Calculated properties

formula	symmetry	functional	result
Y3Mg2	R-3c, no. 167	r2SCAN meta-GGA	Bader volume averaged over Y sites 26.5 Å³; Bader volume averaged over Mg sites 33.4 Å³
MnCo2	C2/m	r2SCAN meta-GGA	formation enthalpy -0.08 eV per atom
Mg2ZrCu	P4mm, no. 99	r2SCAN meta-GGA	Zr 4d orbital occupancy per atom 3.4; occupied Zr 4d band centre relative to EF -1.60 eV; Cu 3d orbital occupancy per atom 9.7; occupied Cu 3d band centre relative to EF -3.25 eV
SrO3	Aea2, no. 41	r2SCAN meta-GGA	mh* (∥ b) 2.0 m0; hole effective mass along the c axis 2.3 m0; effective mass of holes in the a direction 2.5 m0
Ca2LaRuO6	P-1, no. 2	r2SCAN meta-GGA	energy above the convex hull 0.0 meV/atom; atomisation energy per atom 5.86 eV per atom; crystallographic density Dx 5.21 g/cm³
Ca2PtZn3Ge4	P-4m2, no. 115	r2SCAN meta-GGA	volume-normalized absorption cross section of a small nanosphere in water (400–700 nm) 16 μm²/μm³; volume-normalized absorption cross section of a small nanosphere in water (700–1350 nm) 5.2 μm²/μm³
Zn3Fe2Al4O12	C2/m, no. 12	r2SCAN+U	C11 367 GPa; C12 100 GPa; C13 137 GPa; C22 346 GPa; C23 144 GPa; C33 334 GPa
Nb6Ni16Si7	Fm-3m	r2SCAN meta-GGA	DOS at EF 0.63 per eV per atom
Tl2CeOs3O12	R-3m, no. 166	r2SCAN meta-GGA	net spin moment 0.00 Bohr magnetons per atom
VNiRh2	P4/mmm, no. 123	r2SCAN meta-GGA	volume-normalized absorption cross section of a small nanosphere in water (400–700 nm) 6.7 μm²/μm³; volume-normalized absorption cross section of a small nanosphere in water (700–1350 nm) 1.9 μm²/μm³
ZrFeB4	Cmmm, no. 65	r2SCAN meta-GGA	Zr 4d orbital occupancy per atom 2.9; occupied Zr 4d band centre relative to EF -4.28 eV; Fe 3d orbital occupancy per atom 6.8; occupied Fe 3d band centre relative to EF -2.63 eV; B 2p orbital occupancy per atom 2.6; occupied B 2p band centre relative to EF -5.47 eV
MnRhIr6	P4/mmm	r2SCAN meta-GGA	d ln μ/d ln V of the magnetic moment μ 1.51; bulk modulus −V(∂P/∂V) 312 GPa
C8H18Cl4N2O4Pt	P21/c, no. 14	r2SCAN+rVV10	formation enthalpy -0.53 eV per atom
Mg5PdCu4	P4/mmm, no. 123	r2SCAN meta-GGA	DOS at EF 0.31 per eV per atom
C26H38N6Ni	C2/m, no. 12	HSE06 hybrid DFT	calculated lowest direct bandgap 5.16 eV; calculated Eg^SOC 5.15 eV
C13H8Br2O	Ccc2, no. 37	r2SCAN+rVV10	ΔE(VB1–VB2) 0.00 eV